aluminum nitride, Al_{N} center, charge state +2 by r2SCAN (remark: leaves out electrons in basins with no nucleus) => net atomic charge from Bader analysis for one N atom 3.4 Å from the center of the defect -2.38 e, net atomic charge from Bader analysis for one N atom 3.5 Å from the center of the defect -2.40 e, Al Bader charge (mean of 2 atoms, 4.4 Å from defect centre) 2.39 e, net atomic charge from Bader analysis for one N atom 4.5 Å from the center of the defect -2.45 e